Computed values

| Formula | Space group | Case | Method | Remark | Result |
|---|---|---|---|---|---|
| the reaction C2H4* → 2 CH2* on Co/Si-terminated CoSi(100) | - | - | harmonic transition-state theory on rev-vdW-DF2 | this method missed its lab check on barriers | decadic logarithm of the forward rate coefficient in s⁻¹ at 200 °C 1.4; decadic logarithm of the forward rate coefficient in s⁻¹ at 300 °C 3.3; decadic logarithm of the forward rate coefficient in s⁻¹ at 400 °C 4.6; common logarithm of the rate constant of the back reaction in s⁻¹ per site, at 300 °C and unit coverages 8.8; base-10 logarithm of the reactive sticking coefficient at 300 °C -1.9 |
| antipolar orthorhombic Pbca Hf0.5Zr0.5O2 with a gallium cation fraction of 12.5% and a compensating oxygen-vacancy concentration of 3.12% of O sites | - | cell and ions relaxed to zero stress, single Hf14Zr14Ga4O62 SQS cell | r2SCAN+rVV10 | - | average Bader charge of Ga 2.01 e; average Bader charge of Hf 2.72 e; average Bader charge of Zr 2.69 e; average Bader charge of O -1.35 e |
| Mo(OH)Cl4/Mo(321) | - | - | rev-vdW-DF2 | some starts fell apart, so it may be short-lived | d_min(Mo_ads-Mo_surf) 2.63 Å; shortest interfacial Cl–Mo bond, adsorbate Cl to surface Mo 2.42 Å; shortest interfacial O–Mo bond, adsorbate O to surface Mo 2.19 Å; d_max(Mo-Cl) within the adsorbate 2.57 Å; internal Mo-O bond length of the adsorbate 2.15 Å; internal O-H bond length of the adsorbate 0.99 Å |
| single interstitial Sr atom in a-SiO2 | - | q = 0, ensemble mean over amorphous models, lowest-energy site in each | HSE06 on r2SCAN geometries | not checked against measurements; a learned potential made the glass | solution energy relative to a free Sr atom -1.94 eV |
| clean Ru(0001) surface | - | H2O adsorbed on a full inhibitor layer of butylphosphonic acid (bound by BuPO3H2 → PC4H10O3* + ½ H2; 5.7 per nm²), lateral cell area: 1.57 nm² | rev-vdW-DF2//r2SCAN+rVV10 | r2SCAN+rVV10 missed its lab check on layers' densities and losses; includes a rearrangement of the surface | energy of molecular adsorption, with negative values meaning bound -0.60 eV |
| orthorhombic TaNiB | Cmcm | at the r2SCAN equilibrium geometry, lattice constants ordered c < a < b | PBEsol + Boltzmann transport with a constant mean free path | the same calculation in r2SCAN missed its lab check; so anisotropic that a polycrystal's value can lie far from the mean | Hall carrier density at 295 K from the absolute value of the average Hall coefficient 6.59 ×10²² cm⁻³; Hall mobility per nm of mean free path at 295 K 0.589 cm²/(V s) |
| single N-for-O substitution in a low-density model of amorphous InGaZnO4 at 5.24 g/cm³ | - | O site, original bond lengths 1.82 Å (Ga), 2.15 Å (In), 2.19 Å (In) | DFT-r2SCAN | a learned potential made the glass; not checked against measurements, and a related check on crystals missed; one site in one model | (−1/+1) level relative to the valence band maximum 0.64 eV |
| A-type La2O3 | - | Sn substituting for La | DFT-HSE06 | r2SCAN misplaces the host's 4f levels; the host's gap may be too narrow; this method missed its lab check | (−1/+1) level relative to the valence band maximum 2.94 eV; (−1/+1) level's depth below the conduction band minimum 2.33 eV |
| the reaction P(CH3)3* → P(CH3)2* + CH3* on Cu(111) | - | - | harmonic transition-state theory on optB88-vdW//rev-vdW-DF2 | the same calculation in rev-vdW-DF2 missed its lab check on barriers | decadic logarithm of the forward rate coefficient in s⁻¹ at 200 °C -4.9; decadic logarithm of the forward rate coefficient in s⁻¹ at 300 °C -1.8; decadic logarithm of the forward rate coefficient in s⁻¹ at 400 °C 0.4; common logarithm of the rate constant of the back reaction in s⁻¹ per site, at 300 °C and unit coverages 5.4; base-10 logarithm of the reactive sticking coefficient at 300 °C -5.6 |
| substitutional Ag at the Mo site 3.1 Å below the Si-terminated (112) surface of tetragonal MoSi2 | - | - | RPBE on rescaled rev-vdW-DF2 geometries | the same calculation in rev-vdW-DF2 missed its lab check on pure metals | substitution energy of Ag for Mo relative to bulk Ag and bulk Mo 3.18 eV; impurity segregation energy, E(this site) − E(same site type 5.0 Å deep) -0.55 eV |
| α-cristobalite SiO2(101) with 4.9 single silanols per nm² | - | C atom (in C6H19GaN3; bonded to 3 H and N; C-N 1.44 Å; one of 4 alike) of reacted Ga(NMe2)3 (turned into C6H19GaN3 (with H from the slab, on O)), coverage 0.61 per nm² | r2SCAN+rVV10 | other products may be lower | shortest C–H bond length 1.09 Å; longest C-H bond distance 1.10 Å; height h above the top non-H atom of the adsorbate-free slab 3.8 Å |
| a-In–Ga–Zn–O with cation ratio In:Ga:Zn = 1:2:1 | - | O atom (bonded to 2 Ga and 1 Zn; 2.77 Å from the defect) (the higher in coupling of 2 such) at an O vacancy holding one H (charge -1; as H on metal; the missing O was bonded to 1 In, 1 Ga and 1 Zn; nearest metals Ga at 1.7 Å, In at 2.1 Å, Zn at 2.5 Å, Ga at 2.9 Å and Ga at 3.1 Å) | HSE06 on r2SCAN geometries | such values missed their lab check; a learned potential made the glass; it may ionize in a larger cell; metals trap two of the electrons, and in HSE06 such forms are almost never as stable as charge +1 | nuclear quadrupole coupling constant C_Q of ¹⁷O 3.86 MHz |
| gaseous SiMe2(OEt)⁺ | - | singlet, cation of: ethoxodimethylsilicon | ωB97X-D3(BJ) | - | central atom–ligand distance d(Si–C) 1.817 Å; r(Si-O) 1.571 Å; bond angle ∠(C–Si–C) 123 °; smallest carbon–silicon–oxygen angle 116 °; maximum bond angle θ(C-Si-O) 121 ° |
| Hf-O bond-breaking step in wet etching of HfO2 (modeled by the Hf(OH)3-OHf(OH)3 cluster) by liquid water | - | extra explicit H2O: 3, medium: pure water, reaction: hydrolysis | ωB97M-V/SMD//B3LYP-D4 | this method missed its lab check; includes the metal's uptake of water; the metal may hold too few waters; forms with a further bridge, which can be much lower, were left out | electronic energy of the reactant complex relative to the isolated reactants -167.8 kJ/mol; relative electronic energy of the Hf–O cleavage transition state (separated reactants as zero) -108.0 kJ/mol; ΔE_el(separated reactants → product complex) -121.0 kJ/mol |
| Si(111) with a monolayer of H (one on each outermost Si atom) | - | etch step (*Si)GeH2F + H2O(g) → *SiH + GeH2F(OH)(g) (H2O breaking the last Ge-Si back bond), periodic slab with a lateral area of 1.15 nm² | RPBE//r2SCAN+rVV10 | r2SCAN+rVV10 missed its lab check on barriers | E_act (adsorbed reactants → TS) 1.65 eV; transition state energy E_TS referenced to the free reactants 1.66 eV; backward activation energy E_a,b (adsorbed products as reference) 1.60 eV |
| pseudomorphic Pt on monolayer MoS2 | - | - | DFT-PBEsol | the same calculation in r2SCAN+rVV10 missed its lab check on wetting; the program warned about an electronic state | cohesive energy per atom of the first monolayer on the substrate, including film–substrate bonding, vs. free atoms (positive = bound) 4.50 eV |
| gaseous SePhCl | - | - | PBE0-D3(BJ) | - | dipole moment of the molecule, μ 3.04 D; ε_HOMO -6.58 eV; theoretical HOMO-LUMO energy gap 4.31 eV; ZPE correction to the electronic energy 242.2 kJ/mol; S° at T = 298 K 374 J/(mol K); calculated harmonic wavenumber of the strongest IR absorption band 768 cm-1 |
| corundum (Al2O3) | - | Al-site vacancy, charge 0, spin 3/2, about C3 symmetry, nucleus: Al with 6 O at 1.85 to 1.97 Å, 4.0 Å from the atom with the most spin, mean of 3 alike | DD-PBE0 on HSE06 geometries | the ground state is unsure; the isotropic part lacks core polarization | ²⁷Al Fermi contact coupling A_iso 1.67 MHz; axial hyperfine coupling constant b of ²⁷Al with A∥ = a + 2b 0.61 MHz |
| Nb_W in freestanding 1L WSe2 (2H phase, biaxial strain ε = +2%) | - | - | DFT-HSE06 | depends on the cell's size; such values missed their lab check | (0/+1) level relative to the valence band maximum -0.22 eV; (0/+1) level's depth below the conduction band minimum 2.01 eV; (+1/0) transition level referenced to vacuum -5.78 eV |
| SiClI3 adsorbed on Si-terminated HfSi(210) (axes b < c < a) | - | - | RPBE//rev-vdW-DF2 | the same calculation in rev-vdW-DF2 missed its lab check; an adsorbate has partly split; a pose with a barely broken bond is lower; some starts fell apart, so it may be short-lived | adsorption energy ΔE_ads (exothermic negative) -1.02 eV; ΔE_f [HCl(g)/SiH4(g)/HI(g)/H2(g) reference] -3.42 eV |
| dangling bond on a Si atom back-bonded to three Si atoms, with Cl added, near the interface between HfO2 and Si(001) | - | interface 1 (HfO2 on the upper Si(001) face), 0.6 Å into the Si | DFT-HSE06 | one site in one model; the site was built around H, so may be tight; a lower structure may be missing; not checked against measurements | energy released on binding a free Cl atom, with the defect in charge state 0 both before and after 3.04 eV; E_b vs. free Cl atom (E_F at Si midgap, positive if bound) 3.04 eV; energy gained on binding a free chlorine atom when the Fermi level lies at the conduction band minimum of silicon 2.77 eV |
| substitutional Zn on the Ge site in a freestanding puckered GeS monolayer | - | - | DFT-HSE06 | the defect holds the carrier little better than the perfect sheet does; such values missed their lab check | (−1/0) level relative to the valence band maximum 2.63 eV; (−1/0) level's depth below the conduction band minimum -0.18 eV; (0/-1) transition level referenced to vacuum -2.96 eV |
| orthorhombic Sr3Al2Sn2 | Immm | relaxed using the r2SCAN functional, a the shortest axis and c the longest | r2SCAN+SOC | - | Sharvin conductance per unit area through the (111) plane 0.202 ×10¹⁵ S/m² |
| aqueous conversion of C10H14N2O8²⁻ (singlet, protonated at amine N ×2) to C10H14N2O8²⁻ (singlet, closed by a hydrogen bond from an acidic OH to another of its oxygens, protonated at amine N and carboxyl O) | - | ligand, in any protonation state: ethylenediaminetetraacetate | r2SCAN-D4/SMD//B3LYP-D4 with no outer waters | not checked against measurements | ΔG° at 25 °C 11.9 kJ/mol |